DFT (LDA) predicts that Ti4Ni3 (space group P6/mmm) has a density of states N(E) averaged over approximately EF ± 0.2 eV of 0.943 states/eV per atom.
N12 gives ordered Si0.5Ge0.125Sn0.375 (space group P3m1) (ε_biax = -1.6% in the (0001) plane) a density of states N(E) averaged over approximately EF ± 0.2 eV of 0.019 states/eV per atom, a total energy per atom referenced to zero strain of 6.682 meV per atom and an average in-plane stress (tensile positive) of -2.630 GPa.
DFT (LDA) gives Pt3Ni4 (space group C2/m) a density of states N(E) averaged over approximately EF ± 0.2 eV of 1.703 states/eV per atom, a spin polarization near the Fermi level of -47.66 % and a largest atomic spin magnetic moment of 0.628 μB.
LAK predicts that Ti2Ta2Nb2C3 (space group C2/m) ((001) in-plane biaxial strain of +1.5%, no out-of-plane cell relaxation) has a density of states N(E) averaged over approximately EF ± 0.2 eV of 0.441 states/eV per atom.
optB88-vdW predicts that PdPt2Al4 (space group C2/m) has a density of states N(E) averaged over approximately EF ± 0.2 eV of 0.366 states/eV per atom.
DFT-PBEsol predicts that Co5NiCu (space group I4mm) has a density of states N(E) averaged over approximately EF ± 0.2 eV of 1.027 states/eV per atom, a spin polarization near the Fermi level of -69.10 % and a largest atomic spin magnetic moment of 1.677 μB.
r2SCAN+rVV10 gives CoPtPd2Si4 (space group Pm) a density of states N(E) averaged over approximately EF ± 0.2 eV of 0.265 states/eV per atom.
HISS predicts that Ru2Ni3Al3Si2 (space group Amm2) (+3% biaxial strain in the (001) plane) has a density of states N(E) averaged over approximately EF ± 0.2 eV of 0.179 states/eV per atom, a total energy per atom referenced to zero strain of 26.85 meV per atom and an average in-plane stress (tensile positive) of 11.38 GPa.
PBEsol+SOC gives RhRu6Pt (space group P-6m2) (on the lattice of RhCo6Pt) a density of states N(E) averaged over approximately EF ± 0.2 eV of 0.787 states/eV per atom.
hybrid DFT (HSE06) predicts that NbPd2 (space group Immm) (pressure: 12 GPa) has a density of states N(E) averaged over approximately EF ± 0.2 eV of 0.462 states/eV per atom and an average electron speed at the Fermi level of 7.183 10⁵ m/s.
DFT (r2SCAN) predicts that TaNbN (space group Cm) (ε_biax = -1.5% in the (001) plane) has a density of states N(E) averaged over approximately EF ± 0.2 eV of 0.349 states/eV per atom and an average in-plane stress (tensile positive) of -7.231 GPa.
r2SCAN+rVV10 gives Pb2Se3 (space group R-3c) ((0001) in-plane biaxial strain of +1%, no out-of-plane cell relaxation) a density of states N(E) averaged over approximately EF ± 0.2 eV of 0.845 states/eV per atom, a total energy per atom referenced to zero strain of 1.755 meV per atom and an average in-plane stress (tensile positive) of 0.934 GPa.
DFT-PBEsol predicts that LuSe (space group P63/mmc) (lattice fixed to that of LuTe) has a density of states N(E) averaged over approximately EF ± 0.2 eV of 0.383 states/eV per atom.
DFT (r2SCAN) predicts that CuNiO2 (space group I4122) (ε_biax = +1% in the (100) plane) has a density of states N(E) averaged over approximately EF ± 0.2 eV of 0.640 states/eV per atom, a total energy per atom referenced to zero strain of 1.376 meV per atom and an average in-plane stress (tensile positive) of 2.166 GPa.
DFT (r2SCAN) predicts that NiPt2Cu3 (space group Pmmm) has a density of states N(E) averaged over approximately EF ± 0.2 eV of 0.600 states/eV per atom, a spin polarization near the Fermi level of -42.55 % and a largest atomic spin magnetic moment of 0.970 μB.
mBEEF gives NbWCr2 (space group Fm-3m) a density of states N(E) averaged over approximately EF ± 0.2 eV of 0.674 states/eV per atom and an average electron speed at the Fermi level of 5.097 10⁵ m/s.
hybrid DFT (HSE06) gives HfAlS2 (space group R-3m) (on the lattice of HfInS2) a density of states N(E) averaged over approximately EF ± 0.2 eV of 0.295 states/eV per atom and an average electron speed at the Fermi level of 7.845 10⁵ m/s.
MS-B86bl predicts that CoPt2Ni6 (space group C2/m) has a density of states N(E) averaged over approximately EF ± 0.2 eV of 0.916 states/eV per atom, a spin polarization near the Fermi level of -67.87 % and a largest atomic spin magnetic moment of 1.986 μB.
DFT-PBEsol predicts that Sr2Cu3O5 (space group Cmmm) (+1% biaxial strain in the (010) plane) has a density of states N(E) averaged over approximately EF ± 0.2 eV of 0.319 states/eV per atom, a total energy per atom referenced to zero strain of 1.277 meV per atom and an average in-plane stress (tensile positive) of 1.607 GPa.
WC gives ordered Hf2In0.5Ga0.5 (space group Cmmm) (uniaxially strained by +2.4% along [010]) a density of states N(E) averaged over approximately EF ± 0.2 eV of 0.429 states/eV per atom.
r2SCAN-L gives SrRh2S6 (space group P-31m) a density of states N(E) averaged over approximately EF ± 0.2 eV of 0.439 states/eV per atom.
vdW-DF-cx predicts that Ti2ZrCo3 (space group P4/mmm) (lattice fixed to that of Hf2ZrCo3) has a density of states N(E) averaged over approximately EF ± 0.2 eV of 1.156 states/eV per atom, a spin polarization near the Fermi level of -13.29 % and a largest atomic spin magnetic moment of 0.758 μB.
DFT (LDA) gives Mg6AgGa2 (space group P-62m) a density of states N(E) averaged over approximately EF ± 0.2 eV of 0.378 states/eV per atom.
rev-vdW-DF2 predicts that CuN2 (space group R-3m) has a density of states N(E) averaged over approximately EF ± 0.2 eV of 0.331 states/eV per atom and an average electron speed at the Fermi level of 6.507 10⁵ m/s.
PBEsol+SOC predicts that Ba2HfTaO6 (space group P4/mmm) has a density of states N(E) averaged over approximately EF ± 0.2 eV of 0.229 states/eV per atom.
DFT (r2SCAN) gives TiAuB (space group P-3m1) a density of states N(E) averaged over approximately EF ± 0.2 eV of 0.383 states/eV per atom.
DFT-PBEsol predicts that PbSiP2 (space group I-42d) has a density of states N(E) averaged over approximately EF ± 0.2 eV of 0.023 states/eV per atom.
HSEsol predicts that MnRu2PdCo2 (space group P4mm) (lattice fixed to that of MnFe2PdCo2) has a density of states N(E) averaged over approximately EF ± 0.2 eV of 0.350 states/eV per atom, a spin polarization near the Fermi level of -24.87 % and a largest atomic spin magnetic moment of 3.814 μB.
DFT-PBEsol gives Pb2HgTe3 (space group Immm) a density of states N(E) averaged over approximately EF ± 0.2 eV of 0.313 states/eV per atom.
OFR2 predicts that TiTaIrRu5 (space group Pmm2) (lattice fixed to that of TiTaIrCo5) has a density of states N(E) averaged over approximately EF ± 0.2 eV of 0.912 states/eV per atom.
DFT (LDA) gives Sr2RuAlO6 (space group Fm-3m) (remark: not the ground state) a density of states N(E) averaged over approximately EF ± 0.2 eV of 0.537 states/eV per atom, a spin polarization near the Fermi level of -3.34 % and a largest atomic spin magnetic moment of 0.852 μB.
DFT (LDA) predicts that PtPd2Au (space group P4/mmm) (ε_biax = +2% in the (001) plane) has a density of states N(E) averaged over approximately EF ± 0.2 eV of 1.421 states/eV per atom, an average electron speed at the Fermi level of 2.825 10⁵ m/s and an average in-plane stress (tensile positive) of 2.829 GPa.